Relaxed structures from a DFT study of atomic Cl adsorbed on Si-terminated tetragonal WSi2(112) precovered with 4.8 CH3 per nm²

They can include metastable forms and reference structures, such as a clean host or a free molecule. Learned potentials proposed many of the starting structures, and made any amorphous part.

A slab (C6ClH18Si60W24), relaxed in rev-vdW-DF2 with the first 48 atoms held:
109
Lattice="12.8777 0 0 -3.2607 9.6582 0 0 0 25" pbc="T T F"
Si 3.079 3.092 6
Si 9.518 3.092 6
Si -0.154 6.311 6
Si 6.285 6.311 6
Si 3.051 9.531 6
Si 9.49 9.531 6
Si 5.51 2.3 6.67
Si 11.949 2.3 6.67
Si 2.276 5.519 6.67
Si 8.715 5.519 6.67
Si -0.957 8.739 6.67
Si 5.482 8.739 6.67
W 1.479 1.485 7.322
W 7.918 1.485 7.322
W 4.685 4.705 7.322
W 11.124 4.705 7.322
W 1.451 7.924 7.322
W 7.89 7.924 7.322
Si 3.887 0.671 7.973
Si 10.326 0.671 7.973
Si 0.654 3.89 7.973
Si 7.093 3.89 7.973
Si 3.86 7.109 7.973
Si 10.299 7.109 7.973
Si 3.085 3.098 8.643
Si 9.524 3.098 8.643
Si -0.148 6.317 8.643
Si 6.29 6.317 8.643
Si 3.057 9.537 8.643
Si 9.496 9.537 8.643
W 5.493 2.283 9.294
W 11.932 2.283 9.294
W 2.26 5.503 9.294
W 8.699 5.503 9.294
W -0.973 8.722 9.294
W 5.465 8.722 9.294
Si 1.462 1.468 9.946
Si 7.901 1.468 9.946
Si 4.668 4.688 9.946
Si 11.107 4.688 9.946
Si 1.435 7.907 9.946
Si 7.874 7.907 9.946
Si 3.893 0.676 10.616
Si 10.332 0.676 10.616
Si 0.66 3.896 10.616
Si 7.099 3.896 10.616
Si 3.866 7.115 10.616
Si 10.304 7.115 10.616
W 9.532 3.108 11.248
W 3.049 9.529 11.238
W 3.087 3.1 11.251
W -0.145 6.323 11.261
W 6.291 6.321 11.251
W 9.499 9.54 11.255
Si 5.531 2.275 11.89
Si 11.947 2.304 11.884
Si 2.276 5.529 11.896
Si 8.716 5.521 11.884
Si -0.95 8.74 11.896
Si 5.454 8.763 11.891
Si 1.455 1.459 12.793
Si 4.659 4.68 12.783
Si 11.102 4.688 12.8
Si 1.467 7.942 12.768
Si 7.856 7.9 12.787
Si 7.809 1.377 12.977
W 3.912 0.703 13.145
W 10.344 0.693 13.131
W 0.673 3.909 13.136
W 7.114 3.908 13.13
W 3.89 7.135 13.146
W 10.312 7.134 13.138
Si 9.472 3.046 13.835
Si 3.033 3.069 13.85
Si -0.176 6.296 13.859
Si 6.259 6.263 13.854
Si 9.451 9.498 13.86
Si 2.923 9.402 14.205
Si 11.998 2.337 14.506
Si 5.496 2.408 14.501
Si 2.328 5.56 14.527
Si 8.756 5.566 14.508
Si 5.598 8.719 14.502
Si -0.936 8.812 14.525
C 11.983 2.333 16.408
C 5.467 2.672 16.383
C 2.3 5.44 16.422
C 8.751 5.538 16.409
C 5.858 8.694 16.385
C -1.05 8.802 16.421
Cl 2.596 9.073 16.367
H 5.313 3.749 16.559
H 6.936 8.545 16.563
H 8.826 0.005 16.815
H 2.013 0.167 16.778
H 11.259 1.611 16.813
H 0.112 2.084 16.779
H 6.438 2.384 16.814
H 11.73 3.343 16.771
H 1.623 4.641 16.758
H 8.028 4.812 16.808
H 3.317 5.231 16.791
H 9.76 5.279 16.769
H 1.981 6.404 16.845
H 8.502 6.541 16.792
H -1.852 8.134 16.767
H -0.086 8.481 16.843
H 4.676 2.092 16.877
H 5.281 7.901 16.878

A slab (C6ClH18Si60W24), relaxed in rev-vdW-DF2 with the first 48 atoms held:
109
Lattice="12.8777 0 0 -3.2607 9.6582 0 0 0 25" pbc="T T F"
Si 3.079 3.092 6
Si 9.518 3.092 6
Si -0.154 6.311 6
Si 6.285 6.311 6
Si 3.051 9.531 6
Si 9.49 9.531 6
Si 5.51 2.3 6.67
Si 11.949 2.3 6.67
Si 2.276 5.519 6.67
Si 8.715 5.519 6.67
Si -0.957 8.739 6.67
Si 5.482 8.739 6.67
W 1.479 1.485 7.322
W 7.918 1.485 7.322
W 4.685 4.705 7.322
W 11.124 4.705 7.322
W 1.451 7.924 7.322
W 7.89 7.924 7.322
Si 3.887 0.671 7.973
Si 10.326 0.671 7.973
Si 0.654 3.89 7.973
Si 7.093 3.89 7.973
Si 3.86 7.109 7.973
Si 10.299 7.109 7.973
Si 3.085 3.098 8.643
Si 9.524 3.098 8.643
Si -0.148 6.317 8.643
Si 6.29 6.317 8.643
Si 3.057 9.537 8.643
Si 9.496 9.537 8.643
W 5.493 2.283 9.294
W 11.932 2.283 9.294
W 2.26 5.503 9.294
W 8.699 5.503 9.294
W -0.973 8.722 9.294
W 5.465 8.722 9.294
Si 1.462 1.468 9.946
Si 7.901 1.468 9.946
Si 4.668 4.688 9.946
Si 11.107 4.688 9.946
Si 1.435 7.907 9.946
Si 7.874 7.907 9.946
Si 3.893 0.676 10.616
Si 10.332 0.676 10.616
Si 0.66 3.896 10.616
Si 7.099 3.896 10.616
Si 3.866 7.115 10.616
Si 10.304 7.115 10.616
W 3.093 3.108 11.248
W 9.488 9.529 11.239
W 9.525 3.1 11.25
W -0.148 6.321 11.251
W 6.293 6.323 11.261
W 3.06 9.54 11.255
Si 5.509 2.304 11.883
Si 11.97 2.275 11.89
Si 2.278 5.521 11.884
Si 8.714 5.529 11.896
Si 5.489 8.74 11.896
Si -0.986 8.763 11.891
Si 7.894 1.459 12.793
Si 4.664 4.688 12.798
Si 11.098 4.68 12.783
Si 1.417 7.9 12.787
Si 7.904 7.942 12.769
Si 1.371 1.378 12.976
W 3.905 0.693 13.131
W 10.351 0.703 13.145
W 0.676 3.908 13.13
W 7.112 3.909 13.135
W 3.874 7.133 13.138
W 10.328 7.135 13.146
Si 3.033 3.047 13.835
Si 9.471 3.069 13.849
Si -0.18 6.263 13.854
Si 6.261 6.297 13.858
Si 3.011 9.5 13.86
Si 9.36 9.404 14.204
Si 5.551 2.346 14.506
Si 11.932 2.413 14.501
Si 2.313 5.571 14.508
Si 8.766 5.559 14.527
Si -0.836 8.718 14.502
Si 5.492 8.822 14.524
C 5.54 2.341 16.407
C 11.903 2.676 16.382
C 8.732 5.439 16.423
C 2.307 5.542 16.409
C -0.575 8.692 16.384
C 5.381 8.811 16.42
Cl 9.037 9.072 16.368
H -1.131 3.753 16.558
H 0.503 8.542 16.561
H 2.395 0.004 16.815
H 8.454 0.179 16.777
H 4.813 1.624 16.814
H 6.547 2.087 16.776
H -0.004 2.39 16.815
H 5.294 3.352 16.771
H 8.068 4.627 16.754
H 1.583 4.817 16.808
H 9.752 5.249 16.796
H 3.316 5.278 16.767
H 8.394 6.397 16.845
H 2.065 6.546 16.793
H 4.572 8.152 16.767
H 6.341 8.48 16.844
H 11.112 2.095 16.877
H -1.154 7.9 16.879

A slab (C6ClH18Si60W24), relaxed in rev-vdW-DF2 with the first 48 atoms held:
109
Lattice="12.8777 0 0 -3.2607 9.6582 0 0 0 25" pbc="T T F"
Si 3.079 3.092 6
Si 9.518 3.092 6
Si -0.154 6.311 6
Si 6.285 6.311 6
Si 3.051 9.531 6
Si 9.49 9.531 6
Si 5.51 2.3 6.67
Si 11.949 2.3 6.67
Si 2.276 5.519 6.67
Si 8.715 5.519 6.67
Si -0.957 8.739 6.67
Si 5.482 8.739 6.67
W 1.479 1.485 7.322
W 7.918 1.485 7.322
W 4.685 4.705 7.322
W 11.124 4.705 7.322
W 1.451 7.924 7.322
W 7.89 7.924 7.322
Si 3.887 0.671 7.973
Si 10.326 0.671 7.973
Si 0.654 3.89 7.973
Si 7.093 3.89 7.973
Si 3.86 7.109 7.973
Si 10.299 7.109 7.973
Si 3.085 3.098 8.643
Si 9.524 3.098 8.643
Si -0.148 6.317 8.643
Si 6.29 6.317 8.643
Si 3.057 9.537 8.643
Si 9.496 9.537 8.643
W 5.493 2.283 9.294
W 11.932 2.283 9.294
W 2.26 5.503 9.294
W 8.699 5.503 9.294
W -0.973 8.722 9.294
W 5.465 8.722 9.294
Si 1.462 1.468 9.946
Si 7.901 1.468 9.946
Si 4.668 4.688 9.946
Si 11.107 4.688 9.946
Si 1.435 7.907 9.946
Si 7.874 7.907 9.946
Si 3.893 0.676 10.616
Si 10.332 0.676 10.616
Si 0.66 3.896 10.616
Si 7.099 3.896 10.616
Si 3.866 7.115 10.616
Si 10.304 7.115 10.616
W 3.071 3.103 11.293
W 9.523 3.099 11.26
W -0.147 6.313 11.275
W 6.295 6.314 11.267
W 3.058 9.533 11.274
W 9.499 9.543 11.261
Si 5.517 2.31 11.893
Si 11.95 2.306 11.888
Si 8.722 5.52 11.886
Si -0.974 8.747 11.889
Si 5.494 8.734 11.884
Si 2.276 5.495 11.972
Si 1.422 7.941 12.618
Si 7.916 1.469 12.73
Si 1.45 1.463 12.787
Si 4.69 4.74 12.803
Si 11.086 4.671 12.761
Si 7.873 7.896 12.78
W 3.912 0.655 13.132
W 10.341 0.684 13.132
W 7.132 3.912 13.138
W 10.332 7.128 13.149
W 0.6 3.897 13.17
W 3.89 7.169 13.151
Si 3.394 2.947 13.838
Si 9.455 3.065 13.865
Si -0.204 6.276 13.883
Si 6.268 6.288 13.889
Si 3.022 9.521 13.869
Si 9.427 9.514 13.862
Si 11.804 2.435 14.506
Si 8.75 5.608 14.518
Si 5.56 8.79 14.512
Si -1.015 8.892 14.515
Si 5.773 2.223 14.556
Si 2.051 6.603 14.703
Cl 1.993 3.688 15.399
C 11.832 2.402 16.409
C 8.746 5.545 16.421
C 5.529 8.81 16.416
C -1.121 8.965 16.416
C 5.674 2.227 16.458
C 1.952 6.803 16.59
H 1.883 0.336 16.714
H 8.521 0.162 16.766
H 5.006 1.439 16.836
H 11.002 1.792 16.796
H -0.096 1.981 16.773
H 5.306 3.206 16.803
H -1.136 3.428 16.803
H 8.013 4.822 16.808
H 9.751 5.271 16.779
H 8.509 6.547 16.816
H 2.01 7.877 16.83
H 4.819 8.081 16.831
H -1.887 8.277 16.804
H 6.54 8.583 16.791
H 6.683 2.078 16.877
H -0.15 8.718 16.869
H 2.823 6.308 17.046
H 1.03 6.389 17.023

A slab (C6H18Si60W24), relaxed in rev-vdW-DF2 with the first 48 atoms held:
108
Lattice="12.8777 0 0 -3.2607 9.6582 0 0 0 25" pbc="T T F"
Si 3.079 3.092 6
Si 9.518 3.092 6
Si -0.154 6.311 6
Si 6.285 6.311 6
Si 3.051 9.531 6
Si 9.49 9.531 6
Si 5.51 2.3 6.67
Si 11.949 2.3 6.67
Si 2.276 5.519 6.67
Si 8.715 5.519 6.67
Si -0.957 8.739 6.67
Si 5.482 8.739 6.67
W 1.479 1.485 7.322
W 7.918 1.485 7.322
W 4.685 4.705 7.322
W 11.124 4.705 7.322
W 1.451 7.924 7.322
W 7.89 7.924 7.322
Si 3.887 0.671 7.973
Si 10.326 0.671 7.973
Si 0.654 3.89 7.973
Si 7.093 3.89 7.973
Si 3.86 7.109 7.973
Si 10.299 7.109 7.973
Si 3.085 3.098 8.643
Si 9.524 3.098 8.643
Si -0.148 6.317 8.643
Si 6.29 6.317 8.643
Si 3.057 9.537 8.643
Si 9.496 9.537 8.643
W 5.493 2.283 9.294
W 11.932 2.283 9.294
W 2.26 5.503 9.294
W 8.699 5.503 9.294
W -0.973 8.722 9.294
W 5.465 8.722 9.294
Si 1.462 1.468 9.946
Si 7.901 1.468 9.946
Si 4.668 4.688 9.946
Si 11.107 4.688 9.946
Si 1.435 7.907 9.946
Si 7.874 7.907 9.946
Si 3.893 0.676 10.616
Si 10.332 0.676 10.616
Si 0.66 3.896 10.616
Si 7.099 3.896 10.616
Si 3.866 7.115 10.616
Si 10.304 7.115 10.616
W 3.086 3.1 11.259
W 9.524 3.1 11.259
W -0.147 6.319 11.259
W 6.291 6.319 11.259
W 3.058 9.539 11.259
W 9.497 9.539 11.259
Si 5.509 2.301 11.888
Si 11.948 2.301 11.888
Si 2.276 5.521 11.888
Si 8.715 5.52 11.888
Si -0.957 8.74 11.888
Si 5.482 8.74 11.888
Si 1.454 1.462 12.794
Si 7.893 1.463 12.792
Si 4.659 4.682 12.794
Si 11.098 4.682 12.794
Si 1.426 7.901 12.794
Si 7.865 7.901 12.794
W 3.906 0.69 13.139
W 10.345 0.691 13.139
W 0.673 3.91 13.139
W 7.111 3.91 13.139
W 3.878 7.129 13.139
W 10.317 7.129 13.139
Si 3.045 3.059 13.871
Si 9.483 3.06 13.871
Si -0.188 6.278 13.871
Si 6.25 6.28 13.871
Si 3.017 9.498 13.871
Si 9.456 9.499 13.871
Si 5.553 2.347 14.509
Si 11.987 2.351 14.509
Si 2.321 5.564 14.509
Si 8.753 5.572 14.509
Si -0.914 8.786 14.509
Si 5.52 8.791 14.509
C 5.54 2.337 16.413
C 11.976 2.344 16.412
C 2.309 5.555 16.412
C 8.742 5.564 16.412
C -0.924 8.777 16.412
C 5.507 8.781 16.413
H 2.081 0.125 16.781
H 8.54 0.136 16.781
H 4.827 1.603 16.814
H 11.247 1.626 16.815
H 0.104 2.083 16.781
H 6.551 2.102 16.783
H 5.271 3.341 16.779
H 11.733 3.354 16.779
H 1.599 4.817 16.814
H 8.002 4.856 16.815
H 3.321 5.323 16.782
H 9.744 5.289 16.78
H 2.037 6.558 16.78
H 8.513 6.577 16.78
H -1.645 8.05 16.815
H 4.765 8.075 16.813
H 0.084 8.528 16.78
H 6.508 8.503 16.782
